Computed values

formula; system; theory; lower end of the Ru–Ru bond-length range [Å]; Ru-Ru bond length (max) [Å]; surface–adsorbate Ru–F bond length [Å]
0.25 ML O(hcp)/Ru(0001)-(2×2); "surface Ru atom (bonded to 9 Ru, and to F of the adsorbate; 1.2 Å below the adsorbate-free surface's top heavy atom) beside intact adsorbed SiMe3F, surface concentration Γ = 0.99 nm⁻²"; r²SCAN+rVV10; 2.56; 2.71; 2.27